DFT results

At the DFT-HSE06 level, orthorhombic MnFe₆Al₅(010) surface (space group Cmmm) (6.0 Å film) shows a computed electronic band gap of 0.00 eV.
According to rVV10, a sheet of monoclinic TaMoS₃Te (space group P2/m) (3 layers) has a cleavage energy Ecl of 0.52 J/m^2.
According to MVS, a Re_{Y} center in M-YNbO₄ (1 in 8) has a net spin magnetization integrated over the cell of 1.987 Bohr magnetons and a maximum local spin moment of 1.699 Bohr magnetons.
At the DFT-r2SCAN level, a Va_{C}⁰ center in orthorhombic V₃C (space group Pmmn) (32-atom cell) shows a mean outward relaxation of the nearest neighbours around the defect of -0.039 Å and a maximum host-atom displacement Δr_max of 0.153 Å.
At the DFT-r2SCAN level, a Va_{Pd}⁰ center (site 3 of 4) in tetragonal Ca₂ZrPd₉ (space group P4/mmm) (24-atom cell, from the pure elements) (remark: doubtful: the cell, or its vacuum, may be too small for this result) shows a formation energy of 1.18 eV.
At the r²SCAN+rVV10 level, a sheet of trigonal Sn₂NiF₆ (space group P3̄) (1 layer) shows a magnetic moment per atom of 0.22 μB per atom.
At the DFT-r2SCAN level, orthorhombic TiIn₂ (space group Cmmm) shows an a of 4.261 Å, a lattice constant b of 13.12 Å, a c-axis lattice parameter of 4.342 Å, a density of 7.591 g/cm³, an average nearest-neighbor distance of 2.945 Å and a minimum distance between any two atoms of 2.881 Å.
According to PET-OMAD-S (machine-learned potential), a Cd_{Bi} center in tetragonal Pd₉Al₂Bi (space group P4/mmm) (1 in 4) has a substitutional energy of -0.20 eV.
At the DFT (LDA) level, rhombohedral Hf₂PtNiSi₂ (space group R3m) shows a cell volume per atom of 16.7 A^3/atom.
According to optB86b-vdW, an I_{Se} center (site 2 of 5) in trigonal Cd₃Zn₃Se₅Te (space group P3m1) (1 in 15) (remark: doubtful: it includes the strain energy of another functional's geometry) has a substitutional energy of 0.80 eV.
At the mBEEF level, Ta3Ru (space group P4/mmm) shows a near-Fermi-level density of states (DOS, window half-width ≈ 0.4 eV) of 0.545 states/eV per atom.
According to DFT (LDA), Pb2CdS2Se (space group I4/mmm) has an arithmetic mean of the Voigt and Reuss shear moduli of 30.11 GPa, a Young's modulus (Voigt–Reuss–Hill average) of 78.38 GPa, a C11 of 105.8 GPa, a C12 of 60.73 GPa and a C13 of 27.80 GPa.